DFT results

## thermal ALD of Mo on Mo(110) from MoO2I2, then CH3CH(CH3)OH, doses: 10 Pa for 2 s then 100 Pa for 10 s, with 5 s purges
a mean-field microkinetic model on optB88-vdW//rev-vdW-DF2 (worse than guessing on published processes) results
remark: this model missed its lab check; saturation is unsure, as dense layers rebuild the surface; no growth of Mo; that may be false, as this functional puts deposition too far uphill; not yet steady
net Mo loading per cycle at T = 200 °C: 0.013 atoms/nm²